Computed values

compound & symmetry & case & method & remark & result \\
\hline
hydroxylated α-cristobalite SiO2(101) (single silanols, 4.9 OH/nm²) & - & band of the torsion of OH bonded to Hf (mixed with the bend of OH bonded to Hf and Si; one mode per cell) at the reacting site after the step O-HfCl2(OH)* + H2O → O-HfCl(OH)2* + HCl (earlier: HfCl4 binds at O-H and loses Cl as HCl, then H2O replaces the grafted group's Cl with OH, releasing HCl), cell area 1.6 nm² & rev-vdW-DF2 & such values missed their lab check in r2SCAN+rVV10; the product may have lower forms; less sure, as it couples to atoms that were held & harmonic frequency 448 cm⁻¹ \\
monoclinic HfO2 & P21/c & Y on Hf's site next to interstitial Li, charge -1, spin 1/2, about C1 symmetry, nucleus: Li with 5 O at 1.84 to 2.12 Å and 2 Hf at 2.44 to 2.59 Å, part of the defect, 2.44 Å from the atom with the most spin & DD-PBE0 on HSE06 geometries & this charge is never the stable one & ⁷Li isotropic hyperfine coupling constant -0.23 MHz; ⁷Li dipolar hyperfine coupling T (A∥ = a_iso + 2T) 0.69 MHz; ⁷Li quadrupolar coupling constant CQ -0.31 MHz; spin-up minus spin-down electron count in the atom's Voronoi cell 0.008 electrons \\